DFT results

Mo(C2H5)F2/Mo(110) / rev-vdW-DF2 / net Bader charge on the adsorbate: -0.72 e / work function change on adsorption (one adsorbate per 1.12 nm²): 0.39 eV / highest harmonic wavenumber of the adsorbate: 2995 cm-1
SiMe3(OH) adsorbed on bare Rh(111), molecular adsorption, coverage 1.01 nm⁻² / r2SCAN+rVV10 / net Bader charge on the adsorbate: 0.04 e / work function change on adsorption: -1.14 eV
cyclo[CCH2CH2CHCHCHCH2CH] adsorbed on Al-terminated θ-CuAl2(001) / rev-vdW-DF2 / net Bader charge on the adsorbate: -2.58 e / work function change on adsorption (one adsorbate per 1.46 nm²): -0.04 eV / highest harmonic wavenumber of the adsorbate: 3028 cm-1
CH3NCH on Si-terminated CoSi2(111) / rev-vdW-DF2 / net Bader charge on the adsorbate: -0.64 e / work function change on adsorption (one adsorbate per 1.12 nm²): -0.83 eV / highest harmonic wavenumber of the adsorbate: 3025 cm-1
MoF6 adsorbed on bare Pt(111), coverage 0.94 per nm², intact / r2SCAN+rVV10 / net Bader charge on the adsorbate: -0.37 e / work function change on adsorption: 0.44 eV
NH3 on the GaN(10-10) surface, terminated by F on the outermost Ga and H on the outermost N, one per atom, molecular adsorption, coverage 1.01 nm⁻² / r2SCAN+rVV10 / net Bader charge on the adsorbate: 0.07 e / vacuum level shift on adsorption: -0.64 eV
CH3-precovered (5.6 nm⁻²), Al-terminated RuAl(100) with adsorbed RuF3, in-plane cell area 1.07 nm² / rev-vdW-DF2 (remark: the layer rearranges into a higher form than its reference, and a lower one may exist) / net Bader charge on the adsorbate: -2.29 e / work function change on adsorption: 0.13 eV / highest harmonic wavenumber of the adsorbate: 480 cm-1
H2O/Si(100)-(2×1)-F (one F bonded to each dimer atom), molecular adsorption, coverage 0.85 nm⁻² / r2SCAN+rVV10 / net Bader charge on the adsorbate: 0.02 e / vacuum level shift on adsorption: -0.43 eV